Calculated properties

Si(001)-2×1 with adsorbed H on all spectator sites, band of the rock of SiH3 bonded to Ge (2 modes per cell) at the reacting site after the step SiH3Cl(g) → SiH3* + Cl* (at neighbouring atoms of two dimers in one row (bare Ge and bare Ge)), 2.4 nm² cell; rev-vdW-DF2 (remark: the product may have lower forms); harmonic vibrational frequency (intensity-weighted average) 492 cm^-1
hydroxylated monoclinic HfO₂(1̄11) slab carrying 2.3 bridging and 2.3 terminal OH groups per square nanometer, band of the Hf-O stretch of OH bonded to Hf (mixed with the torsion of OH bonded to Hf; 3 modes per cell), 1.3 nm² cell; rev-vdW-DF2 (remark: such values missed their lab check in r2SCAN+rVV10); harmonic vibrational frequency (intensity-weighted average) 517 cm^-1
gaseous NiHBr, name: bromohydridonickel; ωB97X-D3(BJ); harmonic frequency ω_1 (of 3 modes, lowest first) 281 cm^-1; harmonic frequency ω_2 (of 3 modes, lowest first) 333 cm^-1; harmonic frequency ω_3 (of 3 modes, lowest first) 1933 cm^-1
beta-Si3N4 in P63/m, B on Si's site, charge 0, Cs symmetry, local vibrational mode: the 2nd highest of 2, in a phonon gap; PBEsol at r2SCAN's lattice (remark: its lab check passed, but had no case like this); vibrational wavenumber in the harmonic approximation using a cell with 84 sites and a single k point 811 cm^-1
bixbyite In₂O₃ in No. 206, O-site N, charge +2, C1 symmetry, local vibrational mode: the only one, mainly a stretch of O-N; HSE06 at r2SCAN's lattice (remark: its lab check passed, but had no case like this); harm. freq. 1063 cm^-1
gaseous CO2, name: carbon dioxide; ωB97X-D3(BJ); harmonic frequency ω_1 (of 4 modes, lowest first) 689 cm^-1; harmonic frequency ω_2 (of 4 modes, lowest first) 689 cm^-1; harmonic frequency ω_3 (of 4 modes, lowest first) 1393 cm^-1; harmonic frequency ω_4 (of 4 modes, lowest first) 2432 cm^-1
SiO₂(101) (α-cristobalite, 4.9 single silanols/nm²), band of the O-H stretch of hydrogen-bonded OH bonded to Si (the higher in wavenumber of 2 such; one mode per cell) at the reacting site before the step O-Hf(C5H5)(NMe2)2* → O-HfH(C5H5)(NMe2)* + MeN=CH2 (earlier: HfCp(NMe2)3 binds at O-H and loses NMe2 as HNMe2), 1.6 nm² cell; PBEsol (remark: such values missed their lab check in r2SCAN+rVV10); harm. freq. 3121 cm^-1
hydroxylated α-Al₂O₃(0001) with a bridging OH density of 15.3 nm⁻², gain peak (mostly the bend of OH bonded to two Al and Hf) in the infrared difference spectrum (after less before, reacting groups only, field normal to the surface, 20 cm-1 line width) of the step O-HfCl3* + H2O → O-HfCl2(OH)* + HCl (earlier: HfCl4 binds at O-H and loses Cl as HCl), 1.4 nm² cell; r2SCAN+rVV10 (remark: such values missed their lab check in r2SCAN+rVV10; the product may have lower forms); harm. freq. 1083 cm^-1
beta-Ga₂O₃ in No. 12, O vacancy next to O-site C, charge -2, at a 4-fold site of O and a 3-fold site of O, C1 symmetry, local vibrational mode: the only one, mainly a stretch of Ga-C; RPBE at r2SCAN's lattice (remark: its lab check passed, but had no case like this); harm. freq. 932 cm^-1
gaseous SF3⁻, singlet, anion of: sulfur trifluoride; ωB97X-D3(BJ); harmonic frequency ω_1 (of 6 modes, lowest first) 282 cm^-1; harmonic frequency ω_2 (of 6 modes, lowest first) 301 cm^-1; harmonic frequency ω_3 (of 6 modes, lowest first) 382 cm^-1; harmonic frequency ω_4 (of 6 modes, lowest first) 444 cm^-1; harmonic frequency ω_5 (of 6 modes, lowest first) 485 cm^-1; harmonic frequency ω_6 (of 6 modes, lowest first) 763 cm^-1
gaseous TiH2Cl⁺, triplet, rearranged, cation of: chlorodihydridotitanium; ωB97X-D3(BJ); harmonic frequency ω_1 (of 6 modes, lowest first) 141 cm^-1; harmonic frequency ω_2 (of 6 modes, lowest first) 199 cm^-1; harmonic frequency ω_3 (of 6 modes, lowest first) 490 cm^-1; harmonic frequency ω_4 (of 6 modes, lowest first) 626 cm^-1; harmonic frequency ω_5 (of 6 modes, lowest first) 954 cm^-1; harmonic frequency ω_6 (of 6 modes, lowest first) 4103 cm^-1
Si0.5Ge0.5(100)-(2×1), with one H on each dimer atom, band of the bend of GeH bonded to two Ge and Si (2 modes per cell) at the reacting site after the step Si-H* + Hf(NMe2)4 → Si-Hf(NMe2)3* + HNMe2, 1.2 nm² cell; r2SCAN+rVV10 (remark: one random arrangement of the alloy; the product may have lower forms); harmonic vibrational frequency (intensity-weighted average) 587 cm^-1; harmonic frequency of the deuterated isotopologue (D replacing H) 422 cm^-1
bare copper (111) substrate, band of the bend of CH bonded to two C (the 3rd highest in wavenumber of 8 such; 2 modes per cell) at the reacting site after the step aniline → NHPh* + H* (aniline dissociates at a bond to H), 0.9 nm² cell; rev-vdW-DF2 (remark: such values missed their lab check in r2SCAN+rVV10; the product may have lower forms); harmonic vibrational frequency (intensity-weighted average) 1146 cm^-1
wurtzite GaN in P63mc, Si on Ga's site next to interstitial N, charge 0, Cs symmetry, local vibrational mode: the 11th highest of 11, in a phonon gap; r²SCAN (remark: its lab check passed, but had no case like this); harm. freq. 397 cm^-1; harmonic wavenumber after ¹⁴N → ¹⁵N isotopic substitution at the defect N atom 396 cm^-1; wavenumber ν̃ in the harmonic approximation (Si-30 replacing Si-28 on the defect's Si site) 394 cm^-1
gaseous ZrHF, name: fluorohydridozirconium; ωB97X-D3(BJ); harmonic frequency ω_1 (of 3 modes, lowest first) 383 cm^-1; harmonic frequency ω_2 (of 3 modes, lowest first) 650 cm^-1; harmonic frequency ω_3 (of 3 modes, lowest first) 1635 cm^-1
gaseous MgF2⁺, doublet, cation of: magnesium difluoride; ωB97X-D3(BJ); harmonic frequency ω_1 (of 3 modes, lowest first) 330 cm^-1; harmonic frequency ω_2 (of 3 modes, lowest first) 473 cm^-1; harmonic frequency ω_3 (of 3 modes, lowest first) 680 cm^-1
InGaZnO₄ in No. 10, H interstitial, Ga and Zn ordered in rows, charge +1, C1 but nearly Cs symmetry, local vibrational mode: the 3rd highest of 3, a bend or wag of H across its bond to O; HSE06 at r2SCAN's lattice (remark: may lie within the host's longitudinal optical band); harm. freq. 722 cm^-1
gaseous CuFCl⁻, singlet, anion of: chlorofluorocopper; ωB97X-D3(BJ); harmonic frequency ω_1 (of 4 modes, lowest first) 137 cm^-1; harmonic frequency ω_2 (of 4 modes, lowest first) 139 cm^-1; harmonic frequency ω_3 (of 4 modes, lowest first) 326 cm^-1; harmonic frequency ω_4 (of 4 modes, lowest first) 531 cm^-1
monoclinic ZrO2 in P21/c, N on O's site next to interstitial H, charge +2, at a 3-fold site of O, C1 symmetry, local vibrational mode: the 3rd highest of 3, mainly a stretch of O-N; RPBE at r2SCAN's lattice (remark: its lab check passed, but had no case like this); harm. freq. 869 cm^-1
InP, P-site O next to In-site Cd, charge 0, C3v symmetry, local vibrational mode: the 2nd highest of 2, in a phonon gap; HSE06 at r2SCAN's lattice (remark: its lab check passed, but had no case like this; the structure may be metastable in r2SCAN); vibrational wavenumber in the harmonic approximation using a cell with 64 sites and a single k point 249 cm^-1
hydroxylated wurtzite ZnO(0001) (5.6 bridging OH/nm²), band of the bend of OH bonded to three Zn (mixed with the bend of OH bonded to Mo and Zn; the lower in wavenumber of 2 such; one mode per cell) at the reacting site after the step O-H* + MoO2Cl2 → O-MoO2Cl* + HCl, 1.1 nm² cell; rev-vdW-DF2 (remark: such values missed their lab check in r2SCAN+rVV10; the slab has an unscreened polarization field; the product may have lower forms); harm. freq. 491 cm^-1